When the reaction RuCp2 → C10H9Ru* + H* (by C-H scission, on the surface's metal atoms; RuCp2 = bis(cyclopentadienyl)ruthenium) on (2×2)-O/Ru(0001) with 1/4 ML of O at hcp sites (slab cell with a surface area of 1.01 nm²) is calculated with r2SCAN+rVV10, the Bader charge of the reacting Ru atom at the transition state is 0.14 e, the Bader charge of the reacting C atom at the transition state is -0.28 e and the Bader charge of the reacting H atom at the transition state is -0.04 e.